## SiC, Co migration by the interstitial mechanism, 4H, charge 0, unpaired electrons: 1
CCSD(T) embedded in RPA+ results
remark: this method missed its lab check
hopping barrier within the (0 0 1) plane: 2.19 eV

## bixbyite In2O3, interstitial P diffusion, q = +5
DFT-HSE06 results
remark: r2SCAN's barrier changed by -0.57 eV from the smaller supercell to the larger, so it may not be converged in the cell's size; r2SCAN's value in the smaller cell, where this and the later corrections are taken, differs from the larger cell's by 0.26 eV; this method missed its lab check
ΔE_m for three-dimensional migration: 1.90 eV

## GaAs, Zn migration by the vacancy mechanism, zinc-blende, on Ga's site, paired with a vacancy of Ga, charge -4
RPA+ on HSE06's orbitals results
remark: The guest and the vacancy have formal charges of one sign, so they may repel, and be kept together only by the definition; this method missed its lab check
ΔE_m for three-dimensional migration: 2.04 eV

## corundum Al2O3, diffusion of O-site C via O vacancies, q = -2
DFT-HSE06 results
remark: At the highest saddle the closed shell isn't the lowest electronic state; this method missed its lab check
ΔE_m for three-dimensional migration: 5.13 eV

## BN (P63/mmc), Hf migration by the interstitial mechanism, hexagonal, charge +2, unpaired electrons: 2
DFT-HSE06 results
barrier to migration along the (0 0 1) plane: 0.97 eV

## Y6WO12 (R-3, No. 148), vacancy-mediated Y self-diffusion, ion charge: 3, path: the easiest
r2SCAN on a learned potential's paths results
migration barrier: 2.63 eV

## wurtzite ZnO, diffusion of Zn-site Sc via Zn vacancies, q = -1
DFT-HSE06 results
barrier to migration along the (0 0 1) plane: 1.26 eV
energy at the top of the highest solute-atom jump: 0.80 eV

## CaNi2P2 (I4/mmm, No. 139), interstitial Ca diffusion, path: the easiest
r2SCAN on a learned potential's paths results
migration barrier: 0.17 eV

## tetragonal ZrO2, interstitial H diffusion, q = +1
DFT-r2SCAN results
remark: this method missed its lab check
ΔE_m for three-dimensional migration: 0.36 eV

## rutile SnO2, interstitial vanadium diffusion, q = +4, unpaired electrons: 1
DFT-HSE06 results
remark: this method missed its lab check
ΔE_m ([0 0 1] direction): 0.63 eV

## hexagonal La2O3, diffusion of O-site N via O vacancies, q = +1
DFT-HSE06 results
barrier to migration along the (0 0 1) plane: 0.65 eV
energy at the top of the highest solute-atom jump: 0.59 eV

## GaN, Ru migration by the interstitial mechanism, wurtzite, charge +2
DFT-r2SCAN results
remark: At the highest saddle the closed shell isn't the lowest electronic state; If the spin changes on the way, to 2 unpaired electrons, the barrier in r2SCAN could be as low as 2.25 eV; If the spin changes on the way, to 2 unpaired electrons, the barrier in HSE06 could be as low as 2.46 eV; this method missed its lab check
hopping barrier within the (0 0 1) plane: 2.56 eV